DFT results

Compound  Case  Functional  Remark  E(+1/-1) − E_V in terms of the 4H-SiC valence band edge [eV]
a Si vacancy near the interface of SiO2 on 4H-SiC(11-20)  6.8 Å into the 4H-SiC from interface 1, at a site bonded to 4 C  r²SCAN  one site in one model; a metastable level in HSE06; the defect moves or rebonds away from this site; the same calculation in HSE06 missed its lab check  1.47